Calculated properties

Ru-for-Co substitution at the Si-terminated CoSi₂(111) ∥ 2L graphene CSL interface, 1.10 nm² per solute atom, 3:7 coincidence of surface unit cells, 10.9° in-plane rotation, strain in graphene of 0.1% and 0.1% / r²SCAN+rVV10 (remark: not checked against measurements; an idealized interface, with no sites tried inside the graphene) / segregation energy at the most stable site, relative to a substitutional site in bulk CoSi₂ (negative = favorable segregation): -0.50 eV
Ru substituting for Co at the Σ5 (310)[001] symmetric tilt grain boundary in fluorite CoSi2, one solute atom per 0.89 nm² / r2SCAN (remark: not checked against measurements) / segregation energy at the most stable site, relative to a substitutional site in bulk CoSi₂ (negative = favorable segregation): -1.34 eV
Cl replacing Si at the coincidence-lattice interface between Ru(0001) and Si-terminated CoSi₂(111), one impurity atom per 0.86 nm², near-coincidence match of 7:13 surface cells, in-plane rotation 5.2°, misfit accommodated by straining the ruthenium 2% and 2% / RPBE (remark: not checked against measurements; an idealized interface, with no sites tried inside the Ru) / segregation energy at the most stable site, relative to a substitutional site in bulk CoSi₂ (negative = favorable segregation): -0.19 eV
Mn substituting for Co at the coincidence interface of Si-terminated CoSi2(111) with Ta-terminated WC-type TaN(0001), substituting on the most open Co site, one solute atom per 0.86 nm², matched at 7:12 surface cells, rotated by 10.9°, TaN strained by -2.2% and -2.2% / r2SCAN (remark: not checked against measurements; an idealized interface, with no sites tried inside the TaN) / solute segregation energy, referenced to a substitutional site in bulk CoSi₂ (negative values favour segregation): -0.79 eV